DFT results

Li2IrGa in F-43m, holes
functional: HSE06+SOC
thermoelectric power at 600 K and a carrier density of 1e+18 cm⁻³: -7 μV K⁻¹
thermoelectric power at 600 K and a carrier density of 1e+19 cm⁻³: -7 μV K⁻¹
thermoelectric power at 600 K and a carrier density of 1e+20 cm⁻³: -7 μV K⁻¹
thermoelectric power at 600 K and a carrier density of 1e+21 cm⁻³: -8 μV K⁻¹

Ag2ZnSnS4 in I-4
functional: r²SCAN
remark: without LO-TO splitting
maximum zone-center phonon frequency (no LO-TO splitting): 340 1/cm

ZnSb2 in P21/c
functional: r2SCAN+SOC
remark: The undoped crystal's own electrons and holes change the coefficient by 10 μV/K or more up to 10¹⁸ per cm³ at 600 K and up to 10¹⁹ at 900 K, and the second set's often at heavier doping and lower temperature too. Those values hang on the gap, and on giving electrons and holes the same relaxation time. r2SCAN usually makes a gap too narrow. HSE06 gives these bands a gap of 0.80 eV
Seebeck coefficient α at 300 K without doping: -33 μV K⁻¹
Seebeck coefficient α at 600 K without doping: 29 μV K⁻¹
Seebeck coefficient α at 900 K without doping: 25 μV K⁻¹

ordered BeSiAs1.5P0.5 in C2
functional: r²SCAN
remark: signs depend on the cell's orientation
electrooptic constant r32: 0.48 pm/V
electrooptic constant r22: -0.03 pm/V

LiIO3 in P63
functional: r²SCAN
shortest I–O distance: 1.81 Å
shortest Li–O distance: 2.07 Å

beta-SnS in Cmcm
functional: r2SCAN+SOC
remark: The undoped crystal's own electrons and holes change the coefficient by 10 μV/K or more up to 10¹⁸ per cm³ at 600 K and up to 10¹⁹ at 900 K, and the second set's often at heavier doping and lower temperature too. Those values hang on the gap, and on giving electrons and holes the same relaxation time. r2SCAN usually makes a gap too narrow. HSE06 gives these bands a gap of 0.55 eV
σ/τ at zero doping and T = 300 K: 0.0040 ×10¹⁸ per Ω m s
σ/τ at zero doping and T = 600 K: 0.22 ×10¹⁸ per Ω m s
σ/τ at zero doping and T = 900 K: 1.1 ×10¹⁸ per Ω m s

Al3Au4 in I4/mmm
functional: PBEsol+SOC
resistivity ρ at 300 K: 21.0 μΩ cm

Ga4Ca3O9 in Cmm2
functional: r²SCAN
static dielectric constant: 10.6

CoMg14CaO16 in P4/mmm, calculated at 600 K
functional: r2SCAN+U
phononic part of the thermal conductivity: 10 W m⁻¹ K⁻¹
κL (isotopically pure): 10 W m⁻¹ K⁻¹
lattice thermal conductivity at a crystallite size of 100 nm: 6.3 W m⁻¹ K⁻¹
lattice contribution to the thermal diffusivity: 2.5 mm²/s
volumetric heat capacity at constant volume: 3.98 MJ/(m³ K)
heat-capacity-weighted anharmonic phonon linewidth as a percentage of frequency: 2.8

ordered AgInTe0.5S1.5 in C2, n-type carriers
functional: HSE06+SOC
thermoelectric power at 600 K and a carrier density of 1e+18 cm⁻³: -340 μV K⁻¹
thermoelectric power at 600 K and a carrier density of 1e+19 cm⁻³: -159 μV K⁻¹
thermoelectric power at 600 K and a carrier density of 1e+20 cm⁻³: -50 μV K⁻¹

SrB2S4 in R-3
functional: r²SCAN
axial strain εa (%) at a volume strain of 1%: 0.14
percent c-axis strain at 1% volumetric strain: 0.72

ZnCuAgSiTe4 in I-4
functional: r2SCAN and r2SCAN+rVV10
ε_inf: 10.7
ε_ion: 1.93
refractive index (RI): 3.27
birefringence δ: 0.090
optical reflectivity at photon energies below Eg: 0.283
optical polarizability: 40.5 Å³ per formula unit

ZnH2Cl2 in P42/mmc
functional: r2SCAN+rVV10
remark: At 298 K the displacement of H is too large for harmonic theory to hold
per-axis rms displacement of Zn atoms from equilibrium at 298 K: 0.179 Å
per-axis rms displacement of H atoms from equilibrium at 298 K: 0.406 Å
per-axis rms displacement of Cl atoms from equilibrium at 298 K: 0.184 Å

Pd2Sr3O6 in C2/c, calculated at 600 K
functional: r²SCAN
3rd-order/2nd-order force ratio in percent for thermal displacements with classical statistics: 22
percentage contribution of four-phonon processes to the scattering of heat-carrying phonons: 10
coherences' conductivity κC as a percentage of total lattice thermal conductivity: 17

ScGeSbO6 in P42nm, calculated at 600 K
functional: r²SCAN
50% quantile of the κL-weighted phonon frequency distribution for a 100 nm grain size: 116 1/cm
90% quantile of the κL-weighted phonon frequency distribution for a 100 nm grain size: 308 1/cm

GaCo2Nb2Sb in I-42d
functional: r²SCAN
static dielectric constant: 33.8

ordered InAs0.25P0.75 in Amm2
functional: r²SCAN
index of refraction for a-polarized light: 3.206
refractive index for polarisation parallel to the b-axis: 3.202
refractive index for light polarized along the c axis: 3.199

YMgCrS4 in Imma, at 300 K
functional: r²SCAN
upper cut-off frequency enclosing 50% of the integrated spectral thermal conductivity κ(ω): 47 1/cm
upper cut-off frequency enclosing 90% of the integrated spectral thermal conductivity κ(ω): 143 1/cm

YO in R-3m
functional: r²SCAN
Y-projected ⟨ωph⟩: 161 1/cm
O-projected ⟨ωph⟩: 374 1/cm

VGa3O7 in R3m, valence-band holes
functional: HSE06+SOC
maximum PF/τ at 300 K: 16 ×10¹⁰ W/(m K² s)
maximum PF/τ at 600 K: 29 ×10¹⁰ W/(m K² s)
maximum PF/τ at 900 K: 33 ×10¹⁰ W/(m K² s)

Na6CdCl8 in Fm-3m
functional: r²SCAN
mean onsite force constant of the sodium atoms: 35 N/m
mean onsite force constant of the cadmium atoms: 92 N/m
mean onsite force constant of the chlorine atoms: 49 N/m

PdYAs in Pnma, calculated at 300 K
functional: r²SCAN
upper cut-off frequency enclosing 50% of the integrated spectral thermal conductivity κ(ω): 43 1/cm
upper cut-off frequency enclosing 90% of the integrated spectral thermal conductivity κ(ω): 136 1/cm

In2VO5 in Pna21
functional: r2SCAN+U
mean onsite force constant of the indium atoms: 230 N/m
mean onsite force constant of the vanadium atoms: 403 N/m
mean onsite force constant of the oxygen atoms: 198 N/m

ZnN4H8Cl2 in C2/m
functional: r2SCAN+rVV10
Zn-projected ⟨ωph⟩: 141 1/cm
N-projected ⟨ωph⟩: 648 1/cm
H-projected ⟨ωph⟩: 1802 1/cm
Cl-projected ⟨ωph⟩: 141 1/cm